{"formula": "methyl-terminated OSG (SiCOH) with Me/Si ≈ 0.67 (Si27C18O45H54 cell)", "case": "reaction Si-CH3 + H2O → Si-OH + CH4 of one molecule with one Si-CH3 bond, at one 1.83 Å bond picked as typical, with the attacked Si bonded to 3 O and 1 C, and the leaving C to 3 H and 1 Si at angles of 108°, 111° and 113° to the bond", "xc": "PBE0-D3(BJ) on r2SCAN+rVV10 geometries", "remark": "not checked against measurements; the glass is a bond-switching model", "reactant complex energy with respect to the isolated molecule and the empty glass [eV]": -0.40}
{"formula": "hydrogenated amorphous silicon nitride (SiN:H) with 20% H (modelled as Si44N62H26)", "case": "reaction Si-H + H2O → Si-OH + H2 of one molecule with one Si-H bond, at one 1.47 Å bond picked as typical, with the attacked Si bonded to 1 H and 3 N, and the leaving H to 1 Si", "xc": "r2SCAN+rVV10", "remark": "not checked against measurements; the glass is a bond-switching model", "reactant complex energy with respect to the isolated molecule and the empty glass [eV]": -0.82}
{"formula": "BPSG (Si28B6P4O75 model, Si:B:P = 14:3:2)", "case": "reaction Si-O + NH3 → Si-NH2 + H-O of one molecule with one Si-O bond, at one 1.65 Å bond picked for a low product, with the attacked Si bonded to 4 O, and the leaving O to 1 P and 1 Si at an angle of 137° to the bond", "xc": "rev-vdW-DF2 on r2SCAN+rVV10 geometries", "remark": "not checked against measurements; the glass is a bond-switching model", "reactant complex energy with respect to the isolated molecule and the empty glass [eV]": -0.18}
{"formula": "F-doped silicon oxide (SiOF) with 7 at.% F (amorphous Si36F8O68 model)", "case": "reaction Si-F + NH3 → Si-NH2 + HF of one molecule with one Si-F bond, at one 1.58 Å bond picked as typical, with the attacked Si bonded to F at 1.58, O at 1.60, O at 1.62 and O at 1.62 Å, and the leaving F to 1 Si", "xc": "PBE0-D3(BJ) on r2SCAN+rVV10 geometries", "remark": "not checked against measurements; the glass is a bond-switching model", "reactant complex energy with respect to the isolated molecule and the empty glass [eV]": -0.40}
{"formula": "hydrogenated amorphous silicon carbonitride (SiCN:H) with 39% H (modelled as Si36N22C28H54)", "case": "reaction Si-CH3 + HBr → Si-Br + CH4 of one molecule with one Si-CH3 bond, at one 1.86 Å bond picked as typical, with the attacked Si bonded to 2 N and 2 C, and the leaving C to 3 H and 1 Si at angles of 110°, 110° and 113° to the bond", "xc": "PBE0-D3(BJ) on r2SCAN+rVV10 geometries", "remark": "not checked against measurements; the glass is a bond-switching model", "reactant complex energy with respect to the isolated molecule and the empty glass [eV]": -0.22}
{"formula": "amorphous SiO2 containing one OH for every six silicon atoms (simulated as Si36O75H6)", "case": "reaction Si-O + H2O → Si-OH + H-O of one molecule with one Si-O bond, at one 1.63 Å bond picked for a low transition state, with the attacked Si bonded to 4 O, and the leaving O to 2 Si at an angle of 138° to the bond", "xc": "rev-vdW-DF2 on r2SCAN+rVV10 geometries", "remark": "not checked against measurements; the glass is a bond-switching model", "reactant complex energy with respect to the isolated molecule and the empty glass [eV]": -0.33}
{"formula": "organosilicate glass (SiCOH) with CH2 as a quarter of its bridges (modelled as Si32C16O48H32)", "case": "reaction Si-O + HCl → Si-Cl + H-O of one molecule with one Si-O bond, at one 1.63 Å bond picked for a low transition state, with the attacked Si bonded to 3 O and 1 C, and the leaving O to 2 Si at an angle of 130° to the bond", "xc": "r2SCAN+rVV10", "remark": "not checked against measurements; the glass is a bond-switching model", "reactant complex energy with respect to the isolated molecule and the empty glass [eV]": -0.48}
{"formula": "organosilicate glass (SiCOH) with one methyl group to three Si (modelled as Si30C10O55H30)", "case": "reaction Si-O + NH3 → Si-NH2 + H-O of one molecule with one Si-O bond, at one 1.62 Å bond picked as typical, with the attacked Si bonded to 4 O, and the leaving O to 2 Si at an angle of 137° to the bond", "xc": "r2SCAN on r2SCAN+rVV10 geometries", "remark": "not checked against measurements; the glass is a bond-switching model", "reactant complex energy with respect to the isolated molecule and the empty glass [eV]": -0.11}